Relaxed structures from a DFT study of these cases:
- an N vacancy with added O near the interface of Si3N4 on the polar faces of GaN
- an N vacancy near the interface of Si3N4 on the polar faces of GaN

They can include metastable forms and reference structures, such as a clean host or a free molecule. Learned potentials proposed many of the starting structures, and made any amorphous part.

A periodic cell (Ga75H21N145OSi50, charge -1), relaxed in r2SCAN:
292
Lattice="11.4786 0 0 -0.4415 11.4701 0 -0.2932 -0.2245 23.9293" pbc="T T T"
H 7.441 10.242 -0.001
N 10.226 1.276 0.337
N 9.297 4.343 0.566
N 0.112 6.584 0.551
N 7.098 1.958 0.789
N 6.269 5.018 0.761
N 2.253 8.831 0.822
N 10.638 9.641 0.761
N 4.364 11.102 0.788
N 1.819 0.43 0.86
N 1.039 3.535 0.857
N 3.161 5.742 0.881
N 8.414 7.361 0.925
N 5.354 8.093 0.894
N 4.069 2.729 0.994
N 7.517 10.398 0.993
Ga 0.503 1.684 1.243
Ga 8.846 2.477 1.201
Ga 11.104 4.786 1.298
Ga 1.874 7.002 1.35
Ga 10.243 7.832 1.337
Ga 9.328 11 1.269
Ga 6.609 0.262 1.403
Ga 8.002 5.546 1.423
Ga 4.863 6.271 1.407
Ga 0.947 10.182 1.373
Ga 3.494 0.926 1.489
Ga 5.88 3.203 1.456
Ga 7.095 8.61 1.549
Ga 3.998 9.343 1.481
Ga 2.783 4.071 1.622
N 8.885 2.497 3.244
N 0.437 1.736 3.288
N 11.059 4.803 3.266
N 1.779 7.078 3.344
N 10.196 7.845 3.3
N 9.306 10.94 3.267
N 6.612 0.191 3.377
N 3.56 0.952 3.441
N 5.776 3.27 3.412
N 7.982 5.544 3.354
N 4.903 6.317 3.386
N 3.985 9.361 3.407
N 0.897 10.12 3.35
N 2.68 4.006 3.517
N 7.086 8.609 3.455
Ga 1.753 0.456 3.965
Ga 10.183 1.236 3.962
Ga 7.114 1.982 3.955
Ga 0.877 3.492 3.978
Ga 9.311 4.256 3.95
Ga 6.207 5.042 4.022
Ga 3.116 5.825 4.017
Ga 0.027 6.572 3.976
Ga 8.439 7.331 3.998
Ga 5.309 8.086 4.049
Ga 2.195 8.856 4.011
Ga 10.61 9.647 3.955
Ga 7.539 10.429 3.982
Ga 4.019 2.725 4.064
Ga 4.427 11.151 4.053
N 10.153 1.218 5.939
N 7.072 1.978 5.932
N 0.866 3.504 5.945
N 9.277 4.27 5.915
N -0.008 6.571 5.937
N 8.402 7.341 5.944
N 10.585 9.645 5.92
N 7.513 10.412 5.943
N 1.743 0.456 5.951
N 3.973 2.739 6.007
N 6.18 5.038 5.966
N 3.084 5.813 5.971
N 5.285 8.095 5.987
N 2.184 8.872 5.964
N 4.404 11.153 6
Ga 6.618 0.203 6.596
Ga 3.501 0.959 6.619
Ga 0.434 1.728 6.615
Ga 8.825 2.487 6.575
Ga 5.743 3.244 6.596
Ga 2.633 4.02 6.595
Ga 11.037 4.782 6.58
Ga 7.949 5.551 6.556
Ga 4.847 6.302 6.608
Ga 1.76 7.085 6.592
Ga 10.162 7.872 6.581
Ga 7.062 8.624 6.565
Ga 3.948 9.366 6.608
Ga 0.861 10.151 6.608
Ga 9.271 10.908 6.597
N 8.79 2.493 8.533
N 5.703 3.238 8.548
N 11.025 4.788 8.534
N 7.914 5.566 8.496
N 1.744 7.086 8.535
N 10.142 7.903 8.536
N 7.026 8.627 8.513
N 3.921 9.352 8.549
N 6.578 0.192 8.558
N 3.477 0.966 8.576
N 0.42 1.726 8.591
N 2.608 4.017 8.559
N 4.821 6.286 8.553
N 0.846 10.147 8.584
N 9.243 10.904 8.562
Ga 9.237 4.299 9.118
Ga -0.028 6.599 9.137
Ga 8.367 7.357 9.113
Ga 5.262 8.08 9.143
Ga 10.116 1.222 9.188
Ga 7.019 1.976 9.191
Ga 3.928 2.751 9.22
Ga 0.862 3.512 9.24
Ga 6.16 5.016 9.162
Ga 3.04 5.798 9.204
Ga 2.158 8.857 9.222
Ga 7.469 10.396 9.186
Ga 4.345 11.138 9.173
Ga 1.735 0.44 9.278
Ga 10.574 9.676 9.28
N 9.204 4.341 11.04
N 8.352 7.385 11.027
N 10.067 1.236 11.127
N 6.146 4.984 11.113
N -0.058 6.633 11.055
N 5.245 8.039 11.078
N 4.274 11.091 11.107
N 6.987 1.96 11.16
N 3.901 2.761 11.179
N 0.83 3.523 11.238
N 3.006 5.8 11.152
N 2.144 8.829 11.177
N 7.422 10.396 11.155
N 1.722 0.425 11.257
N 10.556 9.741 11.317
Ga 6.465 0.157 11.728
Ga 8.774 2.561 11.676
Ga 10.963 4.866 11.653
Ga 7.876 5.629 11.701
Ga 4.798 6.242 11.722
Ga 10.096 7.896 11.744
Ga 6.996 8.585 11.7
Ga 0.355 1.705 11.847
Ga 5.668 3.223 11.804
Ga 1.671 7.049 11.825
Ga 3.929 9.279 11.751
Ga 3.489 0.965 11.862
Ga 2.599 4.052 11.942
Ga 9.119 10.997 11.866
Ga 0.931 10.104 12.017
H 3.725 1.134 13.449
H 0.211 1.494 13.381
N 8.905 2.943 13.519
N 6.029 -0.003 13.553
N 10.762 5.194 13.578
N 8.054 5.781 13.613
N 4.984 6.087 13.625
N 9.976 7.811 13.64
N 6.955 8.278 13.584
N 1.366 7.13 13.742
N 4.031 8.675 13.73
N 2.897 4.287 13.821
N 8.957 -0.016 13.918
N 5.515 3.143 13.9
H -0.058 4.518 14.004
Si 9.111 4.565 14.049
N 1.554 9.823 13.953
Si 8.372 7.421 14.15
H 4.235 9.611 14.115
H 6.481 3.384 14.153
Si 5.464 7.607 14.191
Si -0.245 6.82 14.289
H 0.425 2.631 14.443
Si 4.49 4.655 14.412
Si 2.354 8.335 14.484
H 9.254 10.96 14.471
Si 5.51 1.33 14.593
Si 6.89 11.181 14.62
Si 8.766 1.708 14.681
N 0.491 3.39 15.125
N 7.191 1.381 15.267
Si 2.102 3.922 15.287
Si 0.875 10.587 15.258
N 1.454 0.796 15.534
N 10.637 10.591 15.646
N 9.13 4.291 15.708
N 10.042 1.798 15.848
N 4.557 0.468 15.924
N 3.25 2.743 15.886
N 5.647 7.665 15.889
N 8.422 7.862 15.853
N 6.521 10.188 15.93
N -0.442 6.74 16.039
Si 10.547 3.418 16.12
N 4.583 4.829 16.152
N 2.755 8.032 16.158
Si -0.18 0.756 16.254
H 8.987 5.086 16.318
Si 2.908 1.199 16.37
N 1.852 5.25 16.418
Si 6.987 8.598 16.432
Si 9.751 7.543 16.901
Si 4.325 7.936 16.887
N 1.262 10.024 16.9
Si 5.176 10.87 16.919
H 6.232 2.098 17.072
Si 4.345 3.354 17.069
Si 0.402 5.671 17.213
Si 3.329 5.436 17.276
Si -0.401 10.153 17.277
N 4.181 9.578 17.533
N 10.928 4.138 17.59
N 5.51 2.356 17.746
Si 2.445 9.125 17.653
H 6.685 6.247 17.752
N 10.319 8.84 17.926
N 11.24 0.276 17.957
N 2.439 1.442 18.023
N 9.309 6.388 18.073
N 4.032 6.745 18.092
N 7.02 8.792 18.131
N 6.737 0.149 18.168
N 3.278 4.026 18.272
H 1.953 0.654 18.43
H 8.43 1.945 18.525
Si 7.772 6.017 18.706
N 0.543 6.49 18.741
Si 9.646 3.811 18.809
Si 7.28 10.379 18.83
N 9.357 2.103 18.912
N 7.969 4.344 19.018
Si 2.335 2.835 19.079
Si 5.791 1.289 19.158
Si 10.169 0.627 19.287
N 1.994 8.777 19.337
Si 10.449 6.382 19.407
N 8.894 10.581 19.374
Si 10.063 9.223 19.611
Si 6.484 8.196 19.715
Si 4.28 6.436 19.863
N 4.8 0.066 19.977
N 0.772 2.785 20.021
N 10.318 4.804 20.054
N 5.358 4.98 20.138
Si 1.619 7.075 20.069
N 7.44 6.873 20.202
N 4.896 8.049 20.247
N 6.138 2.52 20.349
Si 6.91 4.067 20.328
N 9.844 7.705 20.302
N 6.56 9.851 20.285
N 3.388 2.509 20.397
N 2.821 6.056 20.489
N 2.017 0.248 20.556
N -0.104 9.791 20.613
Si 1.648 9.983 20.583
Si 4.683 3.511 20.758
Si 4.697 9.795 20.795
Si 3.589 0.869 20.87
N 10.699 0.736 20.984
Si 0.805 1.341 20.994
Si -0.308 3.767 21.051
H -0.524 10.552 21.151
Si 8.634 7.366 21.454
H 0.079 8.099 21.543
N 0.63 7.243 21.607
N 3.072 9.888 21.698
Si 7.165 10.13 21.888
N 9.785 3.018 22
N 7.321 4.396 22.053
N 8.234 0.298 22.155
Si 9.679 1.277 22.339
N 0.516 4.591 22.317
N 8.111 8.759 22.266
N 9.511 6.045 22.397
N 5.456 10.207 22.384
H 7.442 0.824 22.54
O 0.833 1.912 22.521
N 4.66 3.735 22.466
N 3.932 1.02 22.553
H 5.531 6.242 22.622
Si 8.903 4.388 22.702
Si -0.184 6.141 22.673
Si 5.869 4.834 22.926
Si 3.987 10.882 22.957
Si 1.377 3.349 23.149
Si 3.613 2.614 23.196
H 2.017 8.609 23.728
H 10.308 9.402 23.668
H 8.066 7.277 23.843
H 5.092 7.923 23.802

A periodic cell (Ga75H21N145OSi50, charge -1), relaxed in r2SCAN:
292
Lattice="11.4786 0 0 -0.4415 11.4701 0 -0.2932 -0.2245 23.9293" pbc="T T T"
H 7.455 10.398 0.019
N 10.209 1.259 0.392
N 0.104 6.605 0.514
N 9.277 4.405 0.642
N 7.077 1.99 0.811
N 1.001 3.566 0.841
N 6.225 5.056 0.8
N 2.242 8.857 0.833
N 10.625 9.659 0.777
N 4.354 11.123 0.815
N 1.807 0.458 0.865
N 3.156 5.769 0.896
N 8.394 7.388 0.927
N 5.34 8.119 0.92
N 4.048 2.744 1.016
N 7.507 10.44 1.024
Ga 0.47 1.698 1.244
Ga 8.844 2.503 1.164
Ga 11.076 4.819 1.315
Ga 1.855 7.022 1.343
Ga 10.226 7.848 1.325
Ga 9.325 11.028 1.312
Ga 6.602 0.301 1.437
Ga 7.971 5.584 1.449
Ga 0.93 10.21 1.381
Ga 3.475 0.943 1.514
Ga 5.862 3.23 1.476
Ga 4.843 6.306 1.451
Ga 7.087 8.65 1.545
Ga 3.986 9.365 1.506
Ga 2.755 4.096 1.616
N 0.427 1.757 3.297
N 8.872 2.516 3.254
N 11.052 4.826 3.279
N 1.764 7.1 3.342
N 10.186 7.86 3.296
N 9.298 10.953 3.302
N 6.6 0.213 3.403
N 5.76 3.293 3.431
N 7.961 5.571 3.378
N 4.887 6.342 3.418
N 3.973 9.382 3.427
N 0.886 10.141 3.359
N 3.546 0.97 3.459
N 2.664 4.026 3.515
N 7.075 8.635 3.458
Ga 9.296 4.273 3.948
Ga 1.738 0.477 3.975
Ga 10.17 1.261 3.967
Ga 7.109 2.008 3.964
Ga 0.864 3.511 3.984
Ga 6.193 5.063 4.039
Ga 3.097 5.845 4.021
Ga 0.014 6.592 3.982
Ga 8.428 7.356 4.002
Ga 2.181 8.875 4.016
Ga 10.601 9.66 3.963
Ga 7.53 10.449 3.997
Ga 4.004 2.747 4.07
Ga 5.304 8.112 4.062
Ga 4.416 11.172 4.069
N 10.148 1.235 5.949
N 7.065 1.994 5.943
N 9.271 4.286 5.919
N -0.017 6.588 5.943
N 10.581 9.657 5.93
N 1.735 0.471 5.961
N 3.964 2.755 6.014
N 0.858 3.519 5.953
N 6.172 5.053 5.981
N 3.074 5.828 5.977
N 8.396 7.359 5.951
N 5.28 8.112 5.998
N 2.177 8.887 5.97
N 7.506 10.427 5.957
N 4.396 11.169 6.014
Ga 6.613 0.219 6.601
Ga 3.493 0.974 6.623
Ga 0.427 1.742 6.62
Ga 8.82 2.504 6.577
Ga 5.736 3.257 6.599
Ga 2.624 4.035 6.597
Ga 11.029 4.797 6.58
Ga 7.945 5.566 6.556
Ga 4.838 6.318 6.609
Ga 1.75 7.1 6.594
Ga 10.155 7.886 6.587
Ga 7.057 8.639 6.572
Ga 3.94 9.381 6.611
Ga 0.855 10.166 6.613
Ga 9.267 10.924 6.598
N 8.79 2.503 8.537
N 11.022 4.798 8.537
N 7.914 5.575 8.497
N 1.74 7.097 8.537
N 10.138 7.912 8.543
N 7.025 8.635 8.518
N 6.577 0.2 8.565
N 3.474 0.975 8.581
N 0.418 1.735 8.598
N 5.701 3.246 8.552
N 2.605 4.027 8.56
N 4.818 6.297 8.555
N 3.918 9.363 8.552
N 0.844 10.159 8.589
N 9.243 10.916 8.566
Ga 9.235 4.307 9.12
Ga -0.032 6.607 9.136
Ga 8.363 7.363 9.114
Ga 5.26 8.091 9.139
Ga 10.114 1.233 9.191
Ga 7.022 1.984 9.187
Ga 3.926 2.76 9.213
Ga 0.859 3.522 9.237
Ga 6.16 5.026 9.154
Ga 3.037 5.808 9.195
Ga 2.157 8.867 9.218
Ga 7.472 10.404 9.185
Ga 4.345 11.148 9.172
Ga 1.734 0.451 9.28
Ga 10.572 9.687 9.278
N 9.205 4.343 11.043
N 8.348 7.383 11.03
N 10.071 1.242 11.133
N 6.151 4.988 11.105
N 3.007 5.805 11.142
N -0.06 6.637 11.056
N 5.247 8.048 11.074
N 4.282 11.096 11.109
N 6.997 1.96 11.157
N 3.905 2.764 11.172
N 0.832 3.53 11.235
N 2.148 8.835 11.174
N 7.433 10.395 11.154
N 1.728 0.433 11.266
N 10.561 9.747 11.315
Ga 6.48 0.155 11.719
Ga 8.778 2.566 11.684
Ga 10.963 4.868 11.651
Ga 7.878 5.627 11.705
Ga 4.801 6.249 11.699
Ga 10.091 7.903 11.731
Ga 6.996 8.588 11.699
Ga 3.932 9.284 11.747
Ga 0.358 1.713 11.848
Ga 5.677 3.223 11.78
Ga 1.673 7.053 11.812
Ga 3.501 0.97 11.856
Ga 2.603 4.055 11.921
Ga 9.126 11.001 11.867
Ga 0.933 10.107 12.005
H 3.784 1.136 13.445
H 0.208 1.515 13.383
N 6.068 -0.025 13.544
N 8.907 2.947 13.533
N 10.766 5.192 13.578
N 8.058 5.772 13.623
N 4.988 6.086 13.597
N 9.965 7.817 13.625
N 6.948 8.273 13.584
N 1.368 7.125 13.729
N 4.03 8.669 13.731
N 2.919 4.267 13.799
N 8.98 -0.017 13.923
N 5.55 3.131 13.868
N 1.559 9.815 13.942
H -0.045 4.529 14.007
H 6.517 3.375 14.111
Si 9.12 4.564 14.072
Si 8.365 7.415 14.143
H 4.237 9.603 14.119
Si 5.458 7.598 14.184
Si -0.251 6.828 14.258
H 0.411 2.648 14.441
Si 4.522 4.639 14.361
Si 2.354 8.328 14.473
H 9.287 10.963 14.471
Si 5.542 1.311 14.563
Si 6.918 11.162 14.626
Si 8.786 1.706 14.687
N 0.512 3.387 15.141
Si 0.868 10.582 15.234
N 7.211 1.365 15.271
Si 2.133 3.895 15.264
N 1.484 0.788 15.504
N 10.636 10.613 15.613
N 9.159 4.303 15.736
N 3.316 2.722 15.848
N 8.408 7.847 15.847
N 4.601 0.445 15.896
N 10.063 1.816 15.856
N 5.629 7.639 15.891
N 6.537 10.166 15.938
N -0.44 6.764 15.998
N 4.657 4.816 16.094
Si -0.155 0.772 16.233
Si 10.572 3.435 16.164
N 2.751 8.032 16.157
Si 2.972 1.165 16.294
H 9 5.089 16.355
N 1.9 5.246 16.385
Si 6.971 8.566 16.44
Si 9.748 7.553 16.878
Si 4.315 7.916 16.898
N 1.23 10.006 16.878
Si 5.198 10.854 16.924
Si 4.475 3.328 16.994
H 6.342 2.031 17.101
Si 0.443 5.728 17.145
Si 3.386 5.379 17.207
Si -0.43 10.163 17.249
N 4.174 9.567 17.533
N 11.019 4.191 17.604
Si 2.443 9.149 17.609
N 5.619 2.349 17.75
H 6.745 6.021 17.789
N -0.234 0.279 17.934
N 10.246 8.882 17.898
N 2.564 1.33 17.954
N 9.329 6.405 18.061
N 3.997 6.691 18.093
N 6.95 8.722 18.146
N 6.728 0.098 18.196
N 3.415 3.979 18.193
H 2.024 0.583 18.363
H 8.602 2.184 18.39
N 0.533 6.728 18.574
Si 7.845 5.981 18.764
N 9.49 2.18 18.883
Si 7.231 10.308 18.868
Si 2.623 2.711 18.975
Si 9.951 3.852 19.026
Si 10.153 0.648 19.248
Si 5.83 1.276 19.203
N 8.276 4.427 19.322
N 2.023 8.846 19.342
Si 10.494 6.478 19.355
N 8.844 10.603 19.377
Si 10.014 9.263 19.596
Si 6.379 8.09 19.73
Si 4.191 6.252 19.827
Si 1.533 7.245 19.932
N 4.852 -0.009 20.024
N 1.218 2.981 19.982
N 5.339 4.914 20.15
N 10.85 4.937 20.053
N 3.716 2.36 20.223
N 2.482 5.824 20.232
N 7.424 6.854 20.209
N 9.824 7.742 20.29
N 4.774 7.902 20.295
N 6.505 9.723 20.314
N 6.349 2.493 20.398
N 1.996 0.347 20.544
Si 7.081 4.058 20.477
Si 1.028 4.61 20.575
N -0.141 9.87 20.565
Si 1.6 10.081 20.587
Si 4.867 3.395 20.801
Si 4.657 9.748 20.824
Si 3.626 0.793 20.889
N 10.715 0.87 20.887
Si 0.8 1.538 20.934
H -0.538 10.702 21.023
N 0.645 7.304 21.535
Si 8.632 7.316 21.457
H 0.06 8.14 21.509
N 3.018 9.935 21.695
Si 7.134 10.017 21.922
N 8.242 0.158 22.151
N 9.392 2.916 22.151
N 7.256 4.566 22.15
Si 9.599 1.298 22.302
N 0.78 4.716 22.288
N 9.54 5.998 22.344
N 8.082 8.667 22.307
H 7.44 0.745 22.403
N 5.41 10.124 22.416
O 0.77 1.971 22.487
N 4.666 3.683 22.479
N 3.931 1.012 22.568
Si -0.176 6.137 22.633
H 5.293 6.244 22.671
Si 8.866 4.354 22.76
Si 5.782 4.881 22.978
Si 3.976 10.88 22.993
Si 1.342 3.35 23.147
Si 3.587 2.596 23.223
H 2.009 8.65 23.74
H 10.288 9.44 23.685
H 8.035 7.321 23.844
H 5.071 7.944 23.829

A periodic cell (Ga75H21N145OSi50, charge +1), relaxed in HSE06:
292
Lattice="11.4786 0 0 -0.4415 11.4701 0 -0.2932 -0.2245 23.9293" pbc="T T T"
H 7.197 10.411 0.01
N 10.092 1.243 0.387
N 0.05 6.624 0.542
N 6.666 2.062 0.631
N 9.178 4.434 0.667
N 1.691 0.458 0.85
N 0.758 3.551 0.783
N 6.205 5.064 0.81
N 2.159 8.852 0.845
N 10.545 9.671 0.78
N 4.281 11.047 0.792
N 4.047 2.702 0.913
N 3.094 5.786 0.855
N 8.332 7.43 0.924
N 5.273 8.111 0.906
N 7.384 10.485 0.998
Ga 8.674 2.535 1.129
Ga 0.383 1.686 1.329
Ga 2.647 4.045 1.317
Ga 10.169 7.87 1.35
Ga 9.219 10.988 1.31
Ga 3.377 0.93 1.448
Ga 10.978 4.876 1.41
Ga 4.771 6.308 1.423
Ga 1.798 7.014 1.37
Ga 0.852 10.203 1.391
Ga 6.447 0.286 1.465
Ga 7.906 5.648 1.489
Ga 3.897 9.32 1.533
Ga 7.002 8.67 1.554
Ga 5.711 3.399 1.709
N 8.726 2.507 3.16
N 0.332 1.751 3.308
N 2.582 3.993 3.323
N 10.964 4.831 3.322
N 1.697 7.087 3.348
N 10.119 7.863 3.308
N 9.208 10.949 3.283
N 6.517 0.24 3.39
N 3.467 0.96 3.407
N 7.891 5.586 3.398
N 4.824 6.333 3.393
N 3.904 9.374 3.437
N 0.815 10.133 3.359
N 5.684 3.312 3.55
N 7.002 8.64 3.457
Ga 1.669 0.462 3.981
Ga 10.069 1.254 3.953
Ga 7.021 1.997 4.035
Ga 0.819 3.516 3.963
Ga 9.205 4.269 3.957
Ga 3.026 5.791 3.961
Ga -0.05 6.604 4.014
Ga 8.367 7.375 4.029
Ga 2.112 8.862 4.033
Ga 10.532 9.664 3.977
Ga 7.448 10.449 4.008
Ga 3.868 2.743 4.052
Ga 6.129 5.113 4.105
Ga 5.23 8.102 4.074
Ga 4.323 11.172 4.072
N 10.079 1.239 5.921
N 0.813 3.516 5.924
N 9.209 4.27 5.909
N 3.022 5.803 5.933
N 10.523 9.659 5.931
N 1.681 0.465 5.952
N 7.01 1.988 5.967
N 3.894 2.75 5.99
N 6.122 5.06 6.014
N -0.071 6.586 5.955
N 8.345 7.359 5.962
N 5.226 8.105 6
N 2.123 8.878 5.974
N 7.444 10.427 5.953
N 4.34 11.169 6.005
Ga 6.553 0.207 6.626
Ga 3.436 0.971 6.632
Ga 0.372 1.741 6.607
Ga 8.768 2.5 6.604
Ga 5.666 3.256 6.608
Ga 2.569 4.031 6.608
Ga 10.98 4.787 6.577
Ga 7.901 5.566 6.582
Ga 4.771 6.315 6.623
Ga 1.711 7.083 6.592
Ga 10.107 7.888 6.606
Ga 7.002 8.634 6.589
Ga 3.888 9.377 6.621
Ga 0.803 10.159 6.622
Ga 9.21 10.924 6.604
N 8.758 2.498 8.545
N 10.99 4.788 8.529
N 7.886 5.567 8.51
N 1.715 7.085 8.532
N 6.994 8.63 8.527
N 6.543 0.193 8.574
N 3.443 0.967 8.581
N 0.383 1.73 8.581
N 5.664 3.238 8.551
N 2.573 4.02 8.56
N 4.781 6.292 8.56
N 10.109 7.907 8.55
N 3.889 9.358 8.556
N 0.813 10.15 8.588
N 9.21 10.913 8.563
Ga 9.209 4.301 9.136
Ga -0.056 6.598 9.137
Ga 8.335 7.358 9.129
Ga 10.086 1.227 9.198
Ga 6.989 1.98 9.198
Ga 3.893 2.751 9.225
Ga 0.829 3.513 9.24
Ga 6.128 5.019 9.163
Ga 3.007 5.799 9.211
Ga 5.231 8.085 9.153
Ga 2.129 8.857 9.222
Ga 7.442 10.398 9.2
Ga 4.312 11.14 9.19
Ga 1.701 0.443 9.28
Ga 10.543 9.681 9.285
N 8.342 7.373 11.041
N 10.062 1.236 11.135
N 9.2 4.332 11.056
N 6.141 4.976 11.112
N -0.063 6.627 11.056
N 5.243 8.038 11.086
N 4.276 11.084 11.122
N 6.99 1.954 11.162
N 3.895 2.751 11.177
N 0.828 3.522 11.235
N 3.002 5.795 11.154
N 2.142 8.826 11.178
N 7.427 10.388 11.165
N 1.715 0.422 11.258
N 10.551 9.737 11.317
Ga 6.473 0.15 11.727
Ga 8.772 2.556 11.699
Ga 10.961 4.86 11.654
Ga 7.871 5.615 11.716
Ga 4.796 6.239 11.714
Ga 10.089 7.89 11.734
Ga 6.995 8.579 11.713
Ga 0.352 1.706 11.846
Ga 5.665 3.21 11.782
Ga 1.67 7.047 11.817
Ga 3.926 9.272 11.755
Ga 3.486 0.956 11.866
Ga 2.604 4.044 11.931
Ga 9.125 10.994 11.868
Ga 0.927 10.099 12.005
H 0.216 1.505 13.391
H 3.739 1.105 13.451
N 6.103 -0.006 13.561
N 8.939 2.936 13.55
N 10.796 5.182 13.585
N 8.083 5.757 13.63
N 5.013 6.07 13.61
N 9.991 7.799 13.63
N 6.975 8.257 13.6
N 1.395 7.12 13.739
N 4.054 8.654 13.746
N 2.955 4.247 13.812
N 9.02 -0.017 13.94
N 5.577 3.109 13.883
H -0.014 4.521 14.006
N 1.576 9.806 13.959
H 6.547 3.359 14.102
Si 9.153 4.556 14.076
Si 8.396 7.395 14.147
H 4.264 9.587 14.13
Si 5.487 7.581 14.195
Si -0.222 6.818 14.259
Si 4.555 4.62 14.372
H 0.458 2.644 14.453
Si 2.38 8.323 14.484
H 9.321 10.961 14.485
Si 5.604 1.319 14.594
Si 6.957 11.162 14.631
Si 8.835 1.7 14.711
N 0.559 3.381 15.153
N 7.259 1.355 15.299
Si 2.181 3.883 15.28
Si 0.915 10.591 15.253
N 1.537 0.796 15.538
N 9.207 4.308 15.742
N 10.687 10.635 15.658
N 4.657 0.447 15.919
N 10.105 1.821 15.898
N 3.367 2.719 15.878
N 5.681 7.62 15.906
N 8.462 7.831 15.855
N 6.585 10.15 15.935
N -0.387 6.763 16.008
N 4.704 4.804 16.108
Si 10.618 3.444 16.16
N 2.797 8.024 16.177
Si -0.095 0.791 16.267
Si 3.031 1.159 16.32
H 9.052 5.097 16.353
N 1.954 5.226 16.412
Si 7.026 8.556 16.431
Si 9.808 7.561 16.881
Si 4.368 7.902 16.905
N 1.295 10.019 16.898
Si 5.26 10.838 16.918
Si 4.535 3.318 17.005
H 6.401 2.017 17.091
Si 0.497 5.732 17.148
Si 3.442 5.362 17.218
Si -0.36 10.181 17.277
N 4.242 9.551 17.537
N 11.071 4.196 17.604
Si 2.509 9.146 17.602
N 5.684 2.332 17.749
H 6.799 6.053 17.853
N 10.315 8.89 17.91
N -0.151 0.297 17.985
N 2.632 1.321 17.987
N 9.406 6.418 18.08
N 4.053 6.672 18.11
N 7.058 8.723 18.148
N 6.816 0.084 18.182
N 3.506 3.977 18.234
H 2.05 0.59 18.365
H 8.734 2.155 18.497
N 0.612 6.724 18.587
Si 7.934 5.998 18.788
Si 7.339 10.314 18.857
N 9.595 2.192 19.034
Si 2.711 2.702 18.998
Si 10.045 3.873 19.017
Si 5.902 1.245 19.167
Si 10.286 0.657 19.34
N 8.351 4.426 19.313
N 2.112 8.837 19.347
Si 10.575 6.487 19.362
N 8.947 10.626 19.431
Si 10.108 9.277 19.599
Si 6.484 8.089 19.713
Si 4.264 6.239 19.825
Si 1.609 7.247 19.935
N 4.955 -0.066 20.002
N 1.317 2.992 20.012
N 10.924 4.943 20.063
N 3.819 2.314 20.234
N 5.42 4.882 20.221
N 2.553 5.828 20.281
N 7.511 6.852 20.253
N 9.918 7.759 20.3
N 4.882 7.885 20.275
N 6.614 9.723 20.307
N 6.447 2.451 20.383
Si 7.129 4.048 20.423
N -0.031 9.89 20.549
N 2.143 0.324 20.65
Si 1.117 4.629 20.608
Si 1.712 10.056 20.594
Si 4.957 3.336 20.826
Si 4.77 9.699 20.793
Si 3.787 0.759 20.909
N 10.869 0.906 21.028
Si 0.996 1.552 21.001
H -0.42 10.681 21.07
Si 8.72 7.373 21.456
H 0.146 8.185 21.499
N 0.715 7.341 21.553
N 3.13 9.856 21.692
H 7.507 0.874 21.862
Si 7.247 10.04 21.904
N 8.299 0.262 22.075
N 7.426 4.373 22.144
N 0.76 4.766 22.319
N 8.237 8.741 22.316
Si 9.726 1.246 22.421
N 9.587 6.048 22.363
N 5.533 10.005 22.417
N 4.299 0.866 22.547
O 1.161 2.101 22.518
N 10.012 3.03 22.481
N 4.872 3.541 22.527
Si -0.132 6.216 22.647
H 5.52 6.167 22.593
Si 8.986 4.442 22.815
Si 0.218 3.319 23.006
Si 5.933 4.805 22.97
Si 4.077 10.695 22.975
Si 4.809 2.149 23.488
H 10.184 9.422 23.69
H 7.994 7.361 23.842
H 5.006 7.955 23.818
H 1.937 8.629 23.755
